Crystal & Symmetry & Functional & Remark & Formation energy [eV/atom] \\
\hline
V$_5$Pd & Cmmm & HSE06 hybrid DFT & - & -0.14 \\
HfNbSn & I4/mmm & HSE06 hybrid DFT & - & -0.39 \\
Cs2Na2TiTe4 & C222 & GGA-PBEsol & - & -0.90 \\
WRu$_3$AlGa & I4/mmm & SCAN+rVV10 & doubtful: it includes the strain energy of another functional's geometry & -0.46 \\
Ba$_3$Mg$_2$Cu$_2$As$_4$ & P-3m1 & GGA-PBEsol & - & -0.85 \\
LaTiSiGe$_2$ & I-4m2 & r2SCAN meta-GGA & - & -0.54 \\
In$_4$GaSb$_3$As$_2$ & R3m & r2SCAN meta-GGA & - & -0.28 \\
Ca$_5$Mg$_3$Si$_4$ & P-43m & PET-OMAD-S (machine-learned potential) & - & -0.36 \\